Compound	System	Functional	Remark	Result
P in place of Si at the coincident-lattice interface between the Si-terminated (111) face of CoSi$_{2}$ and the (110) face of bcc Ta	substituting on the most open Si site, one solute atom per 1.22 nm², matched at 5:8 surface cells, rotated by 24.7°, Ta strained by 0.5% and -1.5%	r²SCAN	not checked against measurements; an idealized interface, with no sites tried inside the Ta	impurity segregation energy with respect to a substitutional lattice site in bulk CoSi$_{2}$ (negative if bound) -0.54 eV
Mn_Co at the Si-terminated CoSi$_{2}$(111)/Ru(0001) coincidence interface	substituting on the most open Co site, one solute atom per 0.86 nm², matched at 7:13 surface cells, rotated by 5.2°, Ru strained by 2% and 2%	r²SCAN	not checked against measurements; an idealized interface, with no sites tried inside the Ru	impurity segregation energy with respect to a substitutional lattice site in bulk CoSi$_{2}$ (negative if bound) -1.07 eV
B_Si at the coincidence-site-lattice interface between Si-terminated CoSi$_{2}$(111) and N-terminated wurtzite AlN(000$\bar{1}$)	substituting on the most compressed Si site, one solute atom per 1.10 nm², matched at 9:13 surface cells, rotated by 13.9°, AlN strained by 0.7% and 0.7%	r²SCAN	not checked against measurements; an idealized interface, with no sites tried inside the AlN	impurity segregation energy with respect to a substitutional lattice site in bulk CoSi$_{2}$ (negative if bound) -1.18 eV
Ru replacing Si at the coincidence-lattice interface between Si-terminated CoSi$_{2}$(111) and Ta-terminated TaN(0001) in the WC structure	one solute atom per 0.86 nm², matched at 7:12 surface cells, rotated by 10.9°, TaN strained by -2.2% and -2.2%	r²SCAN	not checked against measurements; an idealized interface, with no sites tried inside the TaN; may depend strongly on the coverage; the solute relaxes over 1 Å off that site	E$_{seg}$ at the most stable segregation site, relative to a substitutional site in bulk CoSi$_{2}$ (negative if bound) -0.96 eV
Ti (Si site) at the Si-term. CoSi$_{2}$(111)/Si-term. 3C-SiC(111) coincidence interface	substituting for Si 2.3 Å from the interface plane, one solute atom per 1.10 nm², matched at 9:13 surface cells, rotated by 13.9°, SiC strained by 1.5% and 1.5%	r²SCAN	not checked against measurements; an idealized interface, with no sites tried inside the SiC	impurity segregation energy with respect to a substitutional lattice site in bulk CoSi$_{2}$ (negative if bound) -0.67 eV
S substituting for Co at the Σ3 (112)[1-10] symmetric tilt grain boundary in fluorite CoSi2	one solute atom per 1.04 nm²	r²SCAN	not checked against measurements	E$_{seg}$ at the most stable segregation site, relative to a substitutional site in bulk CoSi$_{2}$ (negative if bound) -0.44 eV